First-principles data

crystal & space group & system & method & remark & result \\
\hline
PtAu & P4/mmm & Au-site Zn (next to 8 Au and 4 Pt), substitution level 1/12 & PBEsol & - & lattice parameter along the a axis 2.810 angstrom; cell length c 12.05 angstrom; average distance from the dopant site to its 12 nearest neighbors 2.823 angstrom; relative change in mean atomic volume -0.777 % \\
Ga$_{4}$AlAs$_{5}$ & R3m & neutral Al on the Ga site (site 3 of 4), 40-atom host supercell, chemical potentials taken from the elemental phases & AM05 & doubtful: it includes the strain energy of another functional's geometry & defect formation energy -0.12 eV \\
BaSrCd$_{4}$P$_{4}$ & C2/m & - & PBE & doubtful: it includes the strain energy of another functional's geometry & ΔH$_{mix}$ relative to BaCd$_{2}$P$_{2}$ (P$\bar{3}$m1) and SrCd$_{2}$P$_{2}$ (P$\bar{3}$m1) 4.189 meV per atom \\
Ba$_{3}$N & P$\bar{3}$1m & neutral missing N atom, 24-atom host supercell, Ba-rich regime & r2SCAN & - & defect formation energy 0.56 eV \\
skippenite (Bi$_{2}$Se$_{2}$Te) & - & atomically thin sheet, 3 layers thick & LDA & - & conduction band minimum below the vacuum level 5.13 eV \\
Sr$_{2}$RuNbO$_{6}$ & I4/m & - & MACE-MPA-0 (machine-learned potential) & without LO-TO splitting & highest Γ-point phonon frequency 682 1/cm \\
GaAl4P5 & R3m & (11-20) surface, 7.7 Å film & PBEsol & - & γ$_{surf}$ 0.95 J/m^2 \\
LuLa & - & (11-20) film, about 11 Å thick & LDA & - & D(E) averaged from about 0.2 eV below to about 0.2 eV above E$_{F}$ 1.716 states/eV per atom \\